Computed values

Nd2Cu2O5 [#55]
functional: r2SCAN
stiffness coefficient c11: 159 GPa
stiffness coefficient c12: 123 GPa
stiffness coefficient c13: 119 GPa
stiffness coefficient c22: 210 GPa
stiffness coefficient c23: 86.9 GPa
stiffness coefficient c33: 317 GPa